First-principles data

Calculations on N2H4* → NH2NH* + H* on Ir(111) at a MeCp precoverage of 1.2 nm⁻² (simulation cell of 1.61 nm² in the surface plane) with harmonic transition-state theory on RPBE//rev-vdW-DF2 (remark: any barrier to entering the layer is left out) yield a log10 of the reaction probability per collision from the gas (300 °C, if the layer doesn't block it) of -6.1.
With r²SCAN ΔSCF on HSE06+D3(BJ) geometries, we obtain for an O atom (bonded to 2 Al at 1.69 to 1.74 Å with an angle of 143°; 2.0 Å into the amorphous Al2O3 from the interface) in a stack of SnO(001) capped with amorphous Al2O3 (remark: atoms' shifts narrowly missed their lab check; one small model of the interface; includes this model's interface dipole) a core-level O 1s binding-energy shift (relative to the mean line inside the SnO) of -0.03 eV.
With B3LYP-D4/C-PCM, we obtain for the third intermediate in the aqueous cleavage of the Si-Ge bond of SiH2(GeH3)-GeH3 (a cluster model of SiGe) by HF2⁻ (3 further explicit waters, etchant at 1 mol/L, associative path; at this point: with the bond broken and a new group on the center) a Si-Ge distance (bond to the leaving group) of 4.376 Å.
With transition-state theory on r²SCAN+rVV10, we obtain for MoCl5 adsorbed on a full inhibitor layer of trimethoxy(propyl)silane (bound by Si(nPr)(OMe)3 → SiC5H13O2* + CH2O* + ½ H2; 2.0 per nm²) on W (110), bare (1.48 nm² surface unit cell, gas-phase pressure of 10 Pa) (remark: not checked against measurements; the reference layer relaxed to a lower form; with estimated vibrations) a log10 of the equilibrium fractional coverage by the intact molecule, ignoring reactions (400 °C) of 0.0.
With PBEsol, we obtain for In-doped zinc-blende Al0.83Sc0.17N (2.08% of cations replaced) (stress-free, Al39Sc8InN48 SQS supercell, one configuration) (remark: not checked against measurements) a lattice constant a of 4.467 Å.
With HSE06, we obtain for Zr on Al's site next to interstitial H in wurtzite AlN [P63mc] (in its lowest form at each charge) (remark: the pair may not be bound; not checked against measurements) a relaxation volume (charge +2, Fermi level at the valence band top) of 10.6 Å³, a relaxation volume (charge +2, Fermi level at the conduction band bottom) of 24.5 Å³, a slope of the formation energy with tensile biaxial strain in the (001) plane (charge +2, Fermi level at the valence band top) of -63 meV/%, a slope of the formation energy with tensile strain under uniaxial stress along [100] (charge +2, Fermi level at the valence band top, minimum over orientations) of -26 meV/% and a slope of the formation energy with tensile strain under uniaxial stress along [100] (charge +2, Fermi level at the valence band top, maximum over orientations) of -21 meV/%.
With rev-vdW-DF2 on r²SCAN+rVV10 geometries, we obtain for an isolated NH3 molecule on defect-free, free-standing hexagonal bilayer SiO2 (remark: r2SCAN+rVV10 missed its lab check on the few such cases measured; partly strain, at r2SCAN+rVV10's lattice constant) an energy relative to the free gas (at the transition state for passing through) of 0.90 eV, a barrier to pass through the sheet from its physisorption well of 1.03 eV and a barrier from its well within the opening to the highest point of its way through of 0.93 eV.
Calculations on SiH3(NMe2) adsorbed on Si(100)-(2×1), with one F on each dimer atom (coverage 0.85 per nm², intact) with rev-vdW-DF2//r²SCAN+rVV10 (remark: not checked against measurements; at best metastable, as a reacted form is lower in r2SCAN+rVV10) yield an adsorption energy (negative if bound) of -0.44 eV.
With r²SCAN, we obtain for regular network O atom close to the interface of amorphous SiO2 on amorphous InGaZnO4 (5.6 Å into the amorphous SiO2 from interface 2, total charge +1, reaction: among the atoms of O-H, a step that breaks O-H and forms O-H) (remark: one path at one site in one model; a more direct path may be much lower; the end is hardly a minimum; not checked against measurements) a reverse barrier of 0.03 eV.
With r²SCAN+rVV10, we obtain for polar orthorhombic HfO2 (space group 29) with cation-site Sr at 3.12% and compensating O vacancies on 1.56% of the O sublattice ((111) film, +3% biaxial strain, Hf31SrO63 SQS cell, single domain, axis 1 = long axis, axis 3 ∥ P (fluorite reference)) (remark: not checked against measurements) a piezoelectric constant e31 of -3.32 C/m², a piezoelectric constant e32 of -2.13 C/m², a piezoelectric constant e15 of -0.64 C/m² and a piezoelectric constant e24 of 0.50 C/m².
Calculations on the ionizing collision of an electron with a free WI5 molecule producing WI4 + I⁺ + 2e with CCSD(T)//ωB97X-D3(BJ) (remark: not checked against measurements; includes a large, rough spin-orbit shift) yield a thermochemical threshold energy at 0 K of 11.37 eV.
Calculations on the gas-phase dissociative ionization e⁻ + BCl2(NHtBu) → BCl(NHtBu)⁺ + Cl + 2 e⁻ with B2GP-PLYP-D3(BJ)//ωB97X-D3(BJ) (remark: not checked against measurements) yield a thermochemical threshold energy at 0 K of 11.25 eV.
Calculations on interstitial Co in zinc-blende BP [F-43m] with r²SCAN with HSE06 band edges (remark: a lower state may be missing; less sure for a partly filled d or f shell) yield a transition level above valence band (+1/0) of 0.97 eV, a transition level below conduction band (+1/0) of 0.99 eV, a transition level above valence band (0/-1) of 1.53 eV and a transition level below conduction band (0/-1) of 0.43 eV.
With RPBE//rev-vdW-DF2, we obtain for the reaction CH3C(CH2)(CH3)N* → CH3C(CH3)N* + CH2* on Mo(111) (remark: not checked against measurements) a reaction energy (each species adsorbed separately) of -0.25 eV.
With PBEsol on r²SCAN geometries, we obtain for an Si atom occupying an W site in amorphous WSi2 (mean value over the sites sampled) (remark: not checked against measurements; a learned potential made the glass; some hops differ from the host atom's; the glass settled further at some sites; sites were chosen for an easy hop of the host's atom) a binding energy to a neighbouring W vacancy (positive if they attract) of 0.63 eV and an activation energy of the vacancy hop relative to W's own (barrier difference less binding) of -1.65 eV.
Calculations on gaseous ReOCl3 (name: trichlorooxorhenium) with ωB97M-V//ωB97X-D3(BJ) (remark: not checked against measurements) yield a vertical ionization energy of 9.25 eV, an adiabatic ionization energy of 9.02 eV, a vertical electron affinity of 2.51 eV, an adiabatic electron affinity of 2.80 eV and an anion vertical detachment energy of 3.11 eV.
Calculations on the reaction CuCl(CNCH3)* → CuCl(CNCH3)(g) at the added Cu atom (originally bonded to 3 Cu) on Cu(111) with one atom added on the surface (lateral cell area of 1.37 nm²) with RPBE//r²SCAN+rVV10 (remark: not checked against measurements) yield a desorption energy of the etch product of 0.28 eV.
Calculations on adsorbed TiI4 on an unsupported MoS2 monolayer (intact molecule, surface coverage 0.72 nm^-2) with HSE06-D3//r²SCAN+rVV10 (remark: not checked against measurements) yield an adsorption energy (negative if bound) of -1.09 eV.
Calculations on a C atom (in C4H4S; bonded to H and 2 C, and to Co of the surface; C-C 1.43 to 1.45 Å, C-surface Co 2.30 Å) of reacted thiophene (rearranged) on bare (0001)-oriented cobalt surface (1.19 nm⁻² coverage) with r²SCAN+rVV10 (remark: other products may be lower) yield a bond length C-H of 1.09 Å and a height above the adsorbate-free surface's top heavy atom of 2.0 Å.
Calculations on Heusler Cu2TiIn [Fm-3m] (r2SCAN structure) with PBEsol + Boltzmann transport with a constant mean free path (remark: the same calculation in r2SCAN missed its lab check) yield an apparent carrier density from the size of the mean Hall coefficient at 295 K of 2.85 ×10²² cm⁻³ and a Hall mobility at 295 K per nm of mean free path of 1.77 cm²/(V s).
With r²SCAN+rVV10, we obtain for the reaction Ru(C6H6)(chd) → Ru(chd)* + C6H6* (Ru(C6H6)(chd) = (benzene)(1,3-cyclohexadiene)ruthenium) at a full inhibitor layer of acetic acid (bound by AcOH → C2H3O2* + ½ H2; 7.6 per nm²) on Ru (0001), bare (lateral cell area: 1.57 nm²) (remark: not checked against measurements; a structure isn't fully relaxed; a surface atom is drawn up, over an unknown barrier; the top may be a constrained point on the way into the layer) a transition-state energy (relative to the separated reactants) of 5.89 eV and a shift of the transition-state energy by the inhibitor (inhibited less uninhibited surface, each at its best site) of 8.99 eV.
With rev-vdW-DF2, we obtain for an ordered monolayer of the alcohol C8H18O (R-OH → RO* + H*, R = octyl, H* on a surface anion) on bare α-Al2O3(0001) (2.56 molecules per nm², 1 per cell) (remark: not checked against measurements) a reaction energy per molecule (from the uncoated surface and the gas, negative if favourable) of -2.26 eV and a reaction energy per area (from the uncoated surface and the gas, negative if favourable) of -5.8 eV/nm².
With ωB97X-D3(BJ), we obtain for gaseous InH(OH)2⁻ (doublet, anion of: hydridodihydroxoindium) a Hirshfeld charge on the In atom of 0.09 e, a Hirshfeld charge on the lone H on the central In of -0.21 e, a least positive Hirshfeld charge on one hydroxo ligand of -0.45 e, a most positive Hirshfeld charge on one hydroxo ligand of -0.44 e, a Hirshfeld spin population on the In atom of 0.73 and a Hirshfeld spin population on the lone H on the central In of 0.12.
With r²SCAN+rVV10, we obtain for polar orthorhombic ZrO2 (space group 29) with cation-site Dy at 6.25% and compensating O vacancies on 1.56% of the O sublattice (stress-free, Zr30Dy2O63 SQS supercell, one configuration) a mean static permittivity (at fixed strain) of 25.3, a static permittivity along the long axis a (at fixed strain) of 21.2, a static permittivity along b (at fixed strain) of 26.4 and a static permittivity along the polar axis c (at fixed strain) of 28.3.
Calculations on an O atom (bonded to 3 In and 1 Zn; 2.89 Å from the defect) at interstitial H (charge -1; as H on metal; nearest metals Zn at 1.7 Å, In at 2.3 Å, In at 2.4 Å, In at 2.5 Å and In at 3.0 Å) in amorphous In-Ga-Zn oxide (In:Ga:Zn = 4:1:1) with r²SCAN (remark: not checked against measurements; a learned potential made the glass; usually not the lowest form at this charge; includes a lasting rearrangement of the glass; without the cell's charged background, about 0.2 eV higher per unit of positive charge; with the core hole its sign may differ) yield an initial-state O 1s binding-energy shift (relative to its element's mean in the defect-free film) of 0.16 eV and an initial-state O 1s binding-energy shift (relative to the same atom without the defect) of 0.24 eV.
With binary-encounter-Bethe (BEB) theory on Hartree-Fock orbitals with an ωB97M-V threshold, we obtain for gaseous Si(allyl)H3 (name: (allyl)silane) (remark: not checked against measurements) a total electron-impact ionization cross section at 10 eV of 0.104 Å², a total electron-impact ionization cross section at 12 eV of 0.450 Å², a total electron-impact ionization cross section at 15 eV of 1.56 Å², a total electron-impact ionization cross section at 20 eV of 4.17 Å², a total electron-impact ionization cross section at 30 eV of 8.06 Å² and a total electron-impact ionization cross section at 50 eV of 11.0 Å².
With ωB97M-V/SMD//B3LYP-D4, we obtain for Si–O bond cleavage in the low-k organosilicate cluster model Si(CH3)(OH)2–OSiH3 by HF2⁻ with NH4⁺ in aqueous solution (3 more waters included explicitly, 1 mol dm⁻³ etchant with its components already associated, proceeds associatively) (remark: this method missed its lab check) a Gibbs energy barrier at 25 °C (largest rise from the reactants or any minimum reached first) of 73.3 kJ/mol and a log10 of the Eyring rate per bond in s⁻¹ (25 °C, 1 mol/L of preassociated etchant) of 0.0.
With r²SCAN+rVV10 on r²SCAN geometries, we obtain for one impact of a neutral 15 eV Ar atom on surface-fluorinated monoclinic HfO2(-111) (F areal density 18.3 nm⁻²) (incident along the normal, aimed at a point 0.1 Å from the highest Hf atom, on a line that passes 0.54 Å from F 1.8 Å above the top and 0.10 Å from Hf at the top, slab at 0 K) (remark: not checked against measurements; one trajectory, not a mean) a lasting energy change (of the relaxed slab and whatever left it, at rest, over the untouched slab and the free projectile) of 1.25 eV.
Calculations on an unsupported (110) film with a thickness of 0.67 nm, made of rhodium [Fm-3m] (5 atomic layers thick, top surface covered by an ordered nitrogen overlayer at 9.8 atoms nm⁻²) with PBEsol on rescaled r²SCAN geometries (remark: this method missed its lab check on elements' work functions) yield a work function (mean of the top and bottom faces) of 4.74 eV.
Calculations on an O atom (bonded to 1 Si at 1.58 Å and 1 Ga at 1.81 Å with an angle of 133°; 2.9 Å from the defect's centre; 3.2 Å into the amorphous SiO2 from the interface at the N face (000-1) of GaN) at interstitial H (charge -1; 4.0 Å into the amorphous SiO2 from the interface at the N face (000-1) of GaN) in a stack of GaN capped with SiO2 on its polar surfaces with HSE06 ΔSCF (remark: atoms' shifts narrowly missed their lab check; one small model of the interface; atoms move off their sites; not converged with the cell's size) yield a core-level O 1s binding-energy shift (relative to the same atom without the defect) of -0.60 eV.
With scalar-relativistic CCSD(T), we obtain for an isolated Fe⁰–Tc⁰ atom pair (most stable electronic state found, E = 0 for the dissociated atoms) (remark: not checked against measurements) an interaction energy (0.3 Å apart) of 7324.1 eV, an interaction energy (0.35 Å apart) of 4900.3 eV, an interaction energy (0.4 Å apart) of 3415.0 eV, an interaction energy (0.45 Å apart) of 2437.8 eV, an interaction energy (0.5 Å apart) of 1783.4 eV and an interaction energy (0.6 Å apart) of 990.4 eV.
Calculations on gaseous FeMe2 (name: dimethyliron) with r²SCAN-D4//ωB97X-D3(BJ) (remark: not checked against measurements) yield a vertical ionization energy of 8.49 eV, an adiabatic ionization energy of 7.42 eV, a vertical electron affinity of 1.10 eV, an adiabatic electron affinity of 1.15 eV and an anion vertical detachment energy of 1.13 eV.